PET-OMAD-S (machine-learned potential) run on Cd6MgS7 (R3m, No. 160) finished: bulk modulus = 59 GPa
LDA run on Al5NbRh4 (P4/mmm, No. 123) finished: density of states within about 0.2 eV of the Fermi level = 0.312 states/eV per atom
optB88-vdW run on HfSe8TaTiZr (Cm, No. 8), at p = 1 GPa finished: theoretical band gap = 0.00 eV
MACE-MPA-0 (machine-learned potential) run on Co2MnNi4Pt (Fmm2, No. 42) finished: formation energy = -0.06 eV per atom
r2SCAN run on RhPtCuAl6 (P4mm) finished: lattice constant a = 4.228 Å, lattice constant c = 8.427 Å, density = 5.771 g/cm³, mean distance to the nearest neighbour = 2.528 Å
PET-MAD-S 1.6+D3(BJ) (machine-learned potential) run on As4BeMgPbSi (C2, No. 5) finished: lowest optical phonon at the zone centre (negative if imaginary) = 40.30 cm⁻¹
PBEsol run on ordered SnS0.2Se0.6Te0.2 (R3m, No. 160), at p = 4 GPa finished: volume = 25.0 Å³ per atom
GLLB-SC run on BeMg3S4 (I-42m), on the lattice of BeCd3S4 finished: theoretical band gap = 5.96 eV